Q: What does r2SCAN + T-matrix and Boltzmann transport give for nitrogen-site arsenic in BN (boron nitride) (No. 216) (uncharged) (remark: this method missed its lab check)?
A: The n_defect for a 10% reduction in κ_L at 300 K is 3e+18 cm⁻³ and the n_defect for a 50% reduction in κ_L at 300 K is 6e+19 cm⁻³.

Q: What does DFT (PBEsol) give for Ir3ZrB4 (No. 176) (r2SCAN lattice parameters and atomic positions)?
A: The mean Fermi velocity v_F is 3.54 ×10⁵ m/s.

Q: What does DFT-LDA give for wurtzite AlN alloyed with Zn and Zr at 16.7% and 16.7% of the cation sites, respectively (no applied stress, one SQS realization with cell contents Al32Zn8Zr8N48) (remark: not checked against measurements)?
A: The unit-cell edge length a is 3.200 Å and the unit-cell dimension along the c axis is 5.011 Å.

Task: estimate the r2SCAN-D4/SMD//B3LYP-D4 with 12 explicit outer waters result for the aqueous equilibrium [Zr(OH)2(H2O)6]²⁺ + H4SiO4 ⇌ [Zr(H3SiO4)(OH)(H2O)6]²⁺ + H2O (ligand, in any protonation state: silicate) (remark: not checked against measurements, and ωB97M-V/SMD's mean absolute error on binding constants is 1.8 log units).
Answer: log K_eq at 25 °C 2.3

Task: estimate the r2SCAN meta-GGA result for the fcc Ir(111) / 12.1 N atoms per nm² / fcc Ir(111) junction (listed from the bottom up, close-packed rows parallel, the two leads aligned) (remark: an idealized interface).
Answer: net charge per unit area of the N from Bader analysis -10.5 e/nm²

Q: What does LC-ωPBE-D3(BJ)/SMD//B3LYP-D4 give for the aqueous cleavage of the Si-O bond of Si(OH)3-OB(OH)3⁻ (a cluster model of borosilicate glass) by water (neat H₂O, associative path, 3 added explicit H₂O) (remark: this method missed its lab check; in ωB97M-V/SMD it lies below a neighboring minimum, so is no barrier from that side)?
A: The Gibbs free energy of the first transition state (Si-O bond formation and H transfer) relative to the separated reactants at 25 °C is 67.7 kJ mol⁻¹.

Task: estimate the r2SCAN-D4//PBE0-D3(BJ) result for the gas-phase reaction TeClI → TeCl + I (remark: spin-orbit coupling is treated only roughly).
Answer: bond dissociation energy at 298 K (as an enthalpy) 157.0 kJ mol⁻¹

Q: What does LAK on r2SCAN geometries give for a Zn atom (bonded to 4 O at 1.92 to 2.06 Å) (the lower in coupling of 2 such) in amorphous 1:3:2 indium-gallium-zinc oxide (defect-free, melt-quenched sample 3) (remark: such values missed their lab check; a learned potential made the glass)?
A: The C_Q(⁶⁷Zn) is 11.6 MHz.

Q: What does r2SCAN+rVV10 give for the reaction 1/2 Br2(g) → Br(surface) on Br/Ag(100) with 9.0 Br atoms nm⁻² adsorbed on the originally clean surface (lateral cell area of 1.33 nm²) (remark: this method missed its lab check; a rebuilt layer, which a real surface needn't reach)?
A: The mean energy change of the reaction on going from zero to this coverage is -1.59 eV and the average reaction energy from 6.0 per nm² to this coverage is -0.68 eV.

Q: What does r2SCAN meta-GGA give for diffusion of interstitial zirconium in 4H-silicon carbide (path: the lowest for long-range travel within one plane, charge +4) (remark: not checked against measurements)?
A: The energy barrier to migration with the cell volume changed hydrostatically by -1.5% is 1.846 eV, the energy barrier to migration with the cell volume changed hydrostatically by +1.5% is 1.880 eV, the hopping barrier for (001) biaxial strain of -2% is 1.664 eV, the hopping barrier for (001) biaxial strain of +2% is 1.970 eV, the migration energy at -1% strain under uniaxial stress along [100], most favorable orientation is 1.799 eV and the migration energy at +1% strain under uniaxial stress along [100], most favorable orientation is 1.850 eV.

Task: estimate the transition-state theory on ωB97M-V//r2SCAN+rVV10 result for the reaction O-H* + Hf(MeCp)2Me(OMe) → O-Hf(MeCp)2Me* + MeOH (Hf(MeCp)2Me(OMe) = methoxo(methyl)bis(methylcyclopentadienyl)hafnium) on hydroxylated m-ZrO2(-111) with 4.5 bridging OH/nm² (1.33 nm² surface unit cell, gas-phase pressure of 10 Pa) (remark: r2SCAN+rVV10 missed its lab check on sticking probabilities; a lower path may exist; includes a rearrangement of the surface).
Answer: log10 of the net rate per site in s⁻¹ at 150 °C, ignoring competing reactions 4.1, log10 of the net rate per site in s⁻¹ at 250 °C, ignoring competing reactions 4.1, log10 of the net rate per site in s⁻¹ at 350 °C, ignoring competing reactions 3.8 and log10 of the net rate per site in s⁻¹ at 450 °C, ignoring competing reactions 2.9

Task: estimate the LAK on r2SCAN geometries result for an O atom (bonded to 2 In, 1 Ga and 1 Zn; 2.84 Å from the defect) at an O vacancy (charge 0; the missing O was bonded to 3 In and 1 Zn; nearest metals Zn at 1.7 Å, In at 1.8 Å, In at 2.6 Å, In at 3.1 Å and In at 3.3 Å) in amorphous InGaZnO4 quenched at 3 K/ps (remark: such values missed their lab check; a learned potential made the glass).
Answer: ¹⁷O quadrupolar coupling constant C_Q -2.94 MHz

Task: estimate the r2SCAN meta-GGA result for an O atom (bonded to 1 Ga and 2 Zn; 3.07 Å from the defect) at an O vacancy holding one H (charge +1; as H on metal; the missing O was bonded to 2 Ga and 1 Zn; nearest metals Ga at 1.8 Å, Zn at 2.0 Å, Ga at 2.5 Å, Zn at 3.1 Å and Ga at 3.3 Å) in amorphous oxide of Ga and Zn in the atomic ratio 2:1 (remark: such values missed their lab check; a learned potential made the glass).
Answer: ¹⁷O quadrupolar coupling constant C_Q 5.15 MHz and quadrupole asymmetry parameter η 0.32

Q: What does PBEsol (partly with r2SCAN force constants) + T-matrix give for boron-site chromium in cubic boron arsenide (No. 216) (defect charge +1, spin magnetic moment 2 μ_B) (remark: not checked against measurements; leaves out scattering by the defect's spin or reorientation; from a small supercell, whose images affect the defect strongly)?
A: The resonance frequency for phonon scattering is 2.8 THz.

Q: What does HSE06-D3(BJ)//r2SCAN+rVV10 give for the reaction Si-H* + MoCl5 → Si-MoCl4* + HCl at a full inhibitor layer of butylphosphonic acid (bound by BuPO3H2 + H* → PC4H10O3* + H2; 5.1 per nm²), less one molecule per cell, on Si(100)-(2×1), with one H on each dimer atom (1.18 nm² cell) (remark: not checked against measurements; a higher saddle may lie on the way; an unconfirmed saddle)?
A: The saddle-point energy relative to the isolated reactants is 1.92 eV and the change in transition-state energy due to the inhibitor (inhibited − uninhibited, most favorable site on each) is 2.25 eV.

Task: estimate the ωB97M-V//ωB97X-D3(BJ) result for the gas-phase dissociative ionization e⁻ + MoO2Cl2(OMe2) → MoO2Cl(OMe2)⁺ + Cl + 2 e⁻ (remark: not checked against measurements).
Answer: minimum energy thermochemically required for the reaction at 0 K 10.70 eV

Q: What does RPBE on r2SCAN geometries give for La in solid solution in TiSi2 (titanium disilicide) (No. 70) (chemical potentials bounded by the elemental phases or spontaneous vacancy formation, competing compounds not considered) (remark: the same calculation in r2SCAN missed its lab check; may not be converged with the cell's size; this route is in doubt)?
A: The equilibrium activation energy Q for diffusion via Si vacancies in the Ti-rich limit, measured from its lowest-energy site is 1.79 eV and the Si-rich equilibrium activation enthalpy of diffusion via V_Si, with its most stable site as the zero of energy is 3.00 eV.

Task: estimate the r2SCAN meta-GGA result for Cu in solid solution in RuAl (ruthenium aluminide) (No. 221) (chemical potentials bounded by the elemental phases or spontaneous vacancy formation, competing compounds not considered) (remark: this method missed its lab check; this route is in doubt).
Answer: Ru-rich equilibrium activation enthalpy of diffusion via V_Ru, with its most stable site as the zero of energy 3.92 eV, equilibrium activation energy Q for diffusion via Al vacancies in the Ru-rich limit, measured from its lowest-energy site 6.34 eV, equilibrium activation energy Q for diffusion via Ru vacancies in the Al-rich limit, measured from its lowest-energy site 2.50 eV and Al-rich equilibrium activation enthalpy of diffusion via V_Al, with its most stable site as the zero of energy 10.60 eV

Task: estimate the HISS result for trivalent Si (bonded to one Ge, one O and one Si) with added F near the interface of the HfO2/SiO2 gate dielectric with strained Si0.75Ge0.25(001) lattice-matched to Si (0.6 Å beneath interface 1 in Si0.75Ge0.25, upper (001) Si0.75Ge0.25–SiO2 interface) (remark: one site in one model; the site was built around H, so may be tight; a lower structure may be missing; not checked against measurements).
Answer: E_b(F) at constant q = 0 (vs. free F atom, E_b > 0 means bound) 6.09 eV, binding energy with respect to free atomic fluorine (positive if favorable) for a Fermi level at the Si0.75Ge0.25 valence band edge 5.74 eV, energy gain on capture of a neutral F atom from vacuum (Fermi level at the centre of the Si0.75Ge0.25 gap, positive if exothermic) 6.09 eV and binding energy relative to an isolated F atom with the Fermi level at the conduction band minimum of Si0.75Ge0.25 (positive = bound) 6.09 eV

Task: estimate the PBEsol (partly with r2SCAN force constants) + T-matrix and Boltzmann transport result for Pt on Ga's site in beta-Ga2O3 (C2/m) (octahedral Ga site, charge +1, no free-carrier scattering, 1e20 defects/cm³, averaged over directions) (remark: the same calculation in r2SCAN missed its lab check on dopants that give free carriers; the defect's scattering is probably a little low; probably a little high, from the phonon mesh).
Answer: relative decrease in lattice thermal conductivity κ_L at 300 K 11 % and excess thermal resistivity at 300 K 7.1 m K/kW

Q: What does HSE06 hybrid DFT give for silicon-site sulfur in zinc-blende SiGe (ordered alloy, lowest-energy configuration for each charge state) (remark: not checked against measurements)?
A: The hydrostatic strain-induced shift in formation energy for charge state q = 0 at ΔV/V = -1.5% is 31 meV, the hydrostatic strain-induced shift in formation energy for charge state q = 0 at ΔV/V = +1.5% is -35 meV, the change in defect formation energy at -2% biaxial strain in the (001) plane for charge state 0 is 6 meV, the change in defect formation energy at +2% biaxial strain in the (001) plane for charge state 0 is -103 meV, the ΔE_f (q = 0) at -1% strain under uniaxial stress along [110] is 2 meV and the ΔE_f (q = 0) at +1% strain under uniaxial stress along [110] is -27 meV.

Q: What does RPBE//r2SCAN+rVV10 give for the removal of one surface atom as GeI2(g) on Ge(111), with one H on each top Ge atom, after replacing 4.8 H per nm² by I (1.25 nm² cell) (remark: not checked against measurements; an upper bound)?
A: The ΔE_removal at the most favorable site found, with any ligands drawn from the surface is 1.75 eV.

Q: What does PBE0-D3(BJ)//ωB97X-D3(BJ) give for the electron-attachment-induced fragmentation of vapor-phase Sc(SiH3)Cl2 into Sc(SiH3)Cl⁻ and neutral Cl (remark: not checked against measurements)?
A: The minimum energy thermochemically required for the reaction at 0 K is 3.77 eV.

Task: estimate the RPBE//rev-vdW-DF2 result for SiH3Cl* → SiH3* + Cl* on W(110) (remark: not checked against measurements).
Answer: ΔE of reaction with adsorbates at infinite separation -0.55 eV